Compound, Symmetry, Case, Functional, Remark, Result
Ta3NbMo4, Im-3m, -, HSE12+SOC, -, DOS near EF (about ±0.4 eV) 0.599 states/eV per atom; Ta₃Mo₅–Ta₃Nb₅ mixing energy (Im3̄m endmembers as reference) -46.14 meV/atom
BaMnPF, "P4/nmm, #129", "neutral interstitial H atom, 32-atom cell", DFT-HSE06, -, DOS near EF (about ±0.4 eV) 0.243 states/eV per atom; degree of spin polarisation around EF 26.34 %; total spin moment ms of the cell 30.15 μ_B; highest spin magnetic moment among all atomic sites 3.542 μ_B
Zr₂CoGe₂, "C2/m, #12", "Hf incorporated on the Zr sublattice (15-fold site), 25% Hf", mTASK, -, DOS near EF (about ±0.4 eV) 0.556 states/eV per atom
TiNb₂WAl₁₂, "Cmm2, #35", "neutral missing Al atom (next to 8 Al, 3 Nb and 1 W), 48-atom cell", DFT-r2SCAN, -, DOS near EF (about ±0.4 eV) 0.264 states/eV per atom
ordered Hf₀.₅Zr₀.₅Cu₃, "Pmm2, #25", "neutral missing Cu atom (site 4 of 4), 32-atom cell", r²SCAN+SOC, -, DOS near EF (about ±0.4 eV) 0.488 states/eV per atom
Ni₁₀Ag₂ZnSb₃, "Pmm2, #25", far pair, DFT-r2SCAN, -, DOS near EF (about ±0.4 eV) 0.702 states/eV per atom; pair association energy (negative favors association) -0.640 eV
Sn₃InGe₁₁C₃, "P1, #1", far pair, DFT-r2SCAN, -, DOS near EF (about ±0.4 eV) 0.124 states/eV per atom
In4GaAlSb6, C2, "Sn substituting for In (site 1 of 4), 8.33% Sn", MS1, -, DOS near EF (about ±0.4 eV) 0.403 states/eV per atom
Ti₅In₂, "C2/m, #12", "neutral missing Ti atom (site 2 of 3), 28-atom cell", WC, -, DOS near EF (about ±0.4 eV) 1.248 states/eV per atom
HfMoCr₄, "F4̄3m, #216", "neutral missing Mo atom, 24-atom cell", DFT-HSE06, -, DOS near EF (about ±0.4 eV) 0.547 states/eV per atom
Ir3Pt, P4/mmm, "neutral Pt vacancy, 48-atom cell", DFT-HSE06, -, DOS near EF (about ±0.4 eV) 0.798 states/eV per atom
RhCu₅, "Cmmm, #65", -, MS1, -, DOS near EF (about ±0.4 eV) 0.573 states/eV per atom
Ti₄AuInN₂, "P6̄m2, #187", -, vdW-DF3-opt1, -, DOS near EF (about ±0.4 eV) 0.561 states/eV per atom
Ag₄Al₅, "C2/m, #12", -, DFT-PBEsol, -, DOS near EF (about ±0.4 eV) 0.313 states/eV per atom
A15 V₃Si, "Pm3̄n, #223", "As incorporated on the Si sublattice, 1 in 8", DFT-HSE06, -, DOS near EF (about ±0.4 eV) 0.899 states/eV per atom
Cu₂GeSeTe₂, "Cm, #8", "Zn incorporated on the Cu sublattice, 1 in 12", DFT-PBEsol, -, DOS near EF (about ±0.4 eV) 0.346 states/eV per atom
Mg₁₄GaSn, "P6̄m2, #187", "neutral antisite Sn on the Mg sublattice (next to 1 Ga, 10 Mg and 1 Sn), 32-atom cell", DFT-PBEsol, -, DOS near EF (about ±0.4 eV) 0.415 states/eV per atom
Ag₃Cu₇, "R3̄m, #166", "Mn incorporated on the Cu sublattice (site 1 of 4), 4.76% Mn", r²SCAN+rVV10, -, DOS near EF (about ±0.4 eV) 0.295 states/eV per atom; degree of spin polarisation around EF -4.48 %; total spin moment ms of the cell 4.302 μ_B; highest spin magnetic moment among all atomic sites 4.080 μ_B
ZrNi₂Si₂, "I4/mmm, #139", "Ge incorporated on the Ni sublattice, 1 in 10", HSE12s, -, DOS near EF (about ±0.4 eV) 0.290 states/eV per atom
Zr₂AlSi₂, "P1̄, #2", "Ga incorporated on the Al sublattice, 1 in 6", r²SCAN+SOC, -, DOS near EF (about ±0.4 eV) 0.419 states/eV per atom
Ag7Cu2, R-3, "neutral Ag vacancy (next to 6 Ag and 6 Cu), 36-atom cell", DFT-PBEsol, doubtful, DOS near EF (about ±0.4 eV) 0.261 states/eV per atom
FeCo₉, "P6̄m2, #187", -, OFR2, -, DOS near EF (about ±0.4 eV) 0.930 states/eV per atom; degree of spin polarisation around EF -62.53 %; highest spin magnetic moment among all atomic sites 2.516 μ_B
BaLaPt₈B₂, "P6/mmm, #191", "neutral missing Pt atom (6-fold site), 36-atom cell", r²SCAN+SOC, -, DOS near EF (about ±0.4 eV) 0.388 states/eV per atom
ZrPdGe, "P2₁/m, #11", -, v2-sregTM, -, DOS near EF (about ±0.4 eV) 0.358 states/eV per atom
TaPt₈, "I4/mmm, #139", -, DFT-r2SCAN, -, DOS near EF (about ±0.4 eV) 0.767 states/eV per atom
TaVGe, P4/nmm, "neutral Ge vacancy, 24-atom cell", DFT-r2SCAN, -, DOS near EF (about ±0.4 eV) 0.558 states/eV per atom
AlB2-type TaB₂, "P6/mmm, #191", -, vdW-DF-cx, -, DOS near EF (about ±0.4 eV) 0.333 states/eV per atom
Fe₉O₁₀, "P1̄, #2", "neutral missing O atom (site 4 of 5), 38-atom cell", r²SCAN+rVV10, not the ground state, DOS near EF (about ±0.4 eV) 0.268 states/eV per atom; degree of spin polarisation around EF -99.08 %; total spin moment ms of the cell 74 μ_B; highest spin magnetic moment among all atomic sites 3.787 μ_B
AuAg4Al, Cmmm, "neutral Ag vacancy (site 1 of 2), 36-atom cell", r²SCAN+D4+SOC, -, DOS near EF (about ±0.4 eV) 0.290 states/eV per atom
LaHf₂Ir₂, "I4/mmm, #139", "Pt incorporated on the Ir sublattice, 25% Pt", DFT-HSE06, -, DOS near EF (about ±0.4 eV) 0.644 states/eV per atom
La₃Cu₄Al₄, "I4̄2m, #121", "Ni incorporated on the Cu sublattice, 1 in 12", DFT-PBEsol, -, DOS near EF (about ±0.4 eV) 0.623 states/eV per atom
TaW₃S₄Se₄, "Pm, #6", "Bi incorporated on the W sublattice (site 3 of 3), 1 in 6", optB88-vdW, -, DOS near EF (about ±0.4 eV) 0.414 states/eV per atom